{"compound": "CdAlSbTe", "space_group": "R3m", "system": "light: sun, lifetime: 1, gap: HSE06, bands: semilocal", "method": "a photovoltaic cell's simulation (drift-diffusion, with HSE06's gap and AMSET on r²SCAN's bands)", "solar cell efficiency [%]": 19.1, "open-circuit voltage (VOC) in sunlight [V]": 0.94, "short-circuit current density Jsc normalized to solar irradiance [mA/W]": 253, "FF under sunlight [%]": 81}